{"formula": "4H-silicon carbide", "case": "carbon-carbon pair (C_Si–C_i), global-minimum configuration found for each charge state", "xc": "HSE", "remark": "not checked against measurements", "lowest eigenvalue of the elastic dipole tensor in charge state +2, with the Fermi level at the VBM (positive for lattice expansion) [eV]": -10.7, "middle principal elastic dipole moment at charge +2, Fermi level at VBM (sign convention: positive expands the crystal) [eV]": -9.2, "largest eigenvalue of the defect force-dipole tensor at charge +2, with the Fermi level at the valence band edge (positive when the defect expands the lattice) [eV]": 21.2}
{"formula": "ferroelectric orthorhombic hafnium dioxide", "case": "carbon-strontium pair (C_O–Sr_Hf), global-minimum configuration found for each charge state", "xc": "r²SCAN", "remark": "not checked against measurements", "lowest eigenvalue of the elastic dipole tensor in charge state 0 (positive for lattice expansion) [eV]": 13.7, "second-largest principal component of the elastic dipole tensor for charge state 0 (positive if the defect expands the lattice) [eV]": 19.0, "largest principal value of the elastic dipole tensor in charge state 0 (positive for lattice expansion) [eV]": 27.6}
{"formula": "alpha-Al2O3", "sg": "R-3c", "case": "Cl on O's site next to F on O's site, in its lowest form at each charge", "xc": "HSE", "remark": "not checked against measurements", "lowest eigenvalue of the elastic dipole tensor in charge state 0 (positive for lattice expansion) [eV]": 19.4, "second-largest principal component of the elastic dipole tensor for charge state 0 (positive if the defect expands the lattice) [eV]": 30.9, "largest principal value of the elastic dipole tensor in charge state 0 (positive for lattice expansion) [eV]": 40.2}
{"formula": "diamond (carbon)", "case": "sulfur-hydrogen pair (S_C–H_i), global-minimum configuration found for each charge state", "xc": "DD-r2SCAN", "lowest eigenvalue of the elastic dipole tensor in charge state +1, with the Fermi level at the VBM (positive for lattice expansion) [eV]": 19.7, "middle principal elastic dipole moment at charge +1, Fermi level at VBM (sign convention: positive expands the crystal) [eV]": 33.8, "largest eigenvalue of the defect force-dipole tensor at charge +1, with the Fermi level at the valence band edge (positive when the defect expands the lattice) [eV]": 33.8}
{"formula": "α-quartz silicon dioxide", "case": "carbon-potassium pair (C_O–K_i), global-minimum configuration found for each charge state", "xc": "r²SCAN", "remark": "the supercell may bias an open shell's anisotropy; not checked against measurements", "lowest eigenvalue of the elastic dipole tensor in charge state 0 (positive for lattice expansion) [eV]": 4.9, "second-largest principal component of the elastic dipole tensor for charge state 0 (positive if the defect expands the lattice) [eV]": 6.1, "largest principal value of the elastic dipole tensor in charge state 0 (positive for lattice expansion) [eV]": 11.1}
{"formula": "diamond cubic Si", "sg": "Fd-3m", "case": "In on Si's site next to interstitial Ni, in its lowest form at each charge", "xc": "DD-r2SCAN", "lowest eigenvalue of the elastic dipole tensor in charge state 0 (positive for lattice expansion) [eV]": 4.7, "second-largest principal component of the elastic dipole tensor for charge state 0 (positive if the defect expands the lattice) [eV]": 12.3, "largest principal value of the elastic dipole tensor in charge state 0 (positive for lattice expansion) [eV]": 14.3}
{"formula": "monoclinic gallia", "case": "lithium-tin pair (Li_Ga–Sn_Ga), global-minimum configuration found for each charge state", "xc": "HSE", "remark": "the supercell may bias an open shell's anisotropy; not checked against measurements", "lowest eigenvalue of the elastic dipole tensor in charge state +1, with the Fermi level at the VBM (positive for lattice expansion) [eV]": 5.6, "middle principal elastic dipole moment at charge +1, Fermi level at VBM (sign convention: positive expands the crystal) [eV]": 9.5, "largest eigenvalue of the defect force-dipole tensor at charge +1, with the Fermi level at the valence band edge (positive when the defect expands the lattice) [eV]": 13.3}